Computed values

SrLa2ZrO6 (No. 146) / TASK (remark: doubtful) / electron effective mass: 3.95 mₑ
Ag2MnCr2S6(010) surface (No. 12), slab thickness = 10.2 Å / HSE06 / computed band gap: 1.04 eV